DFT results

- cyclo[C(CH2CH2)CH(O)CHCHCHCH](ads) on Ru(10-15): r²SCAN+rVV10//rev-vdW-DF2 (remark: the same calculation in rev-vdW-DF2 missed its lab check) formation energy (against CH4(g), H2O(g) and H2(g)) 6.46 eV
- COH adsorbed on Mo(321): optB88-vdW//rev-vdW-DF2 (remark: the same calculation in rev-vdW-DF2 missed its lab check) formation energy (against CH4(g), H2O(g) and H2(g)) 0.98 eV
- F on O's site in amorphous InGaZnO4 (cooled at 270 K/ps), at an O site originally bonded to Ga at 1.83 Å, Zn at 2.02 Å, In at 2.14 Å, In at 2.21 Å, Fermi level at the conduction band minimum, against ½F2 and ½O2: r²SCAN (remark: a learned potential made the glass; not checked against measurements; one site in one model; in a larger cell the conduction band may take its electrons; includes a lasting rearrangement of the glass) formation energy (charge -1) 1.17 eV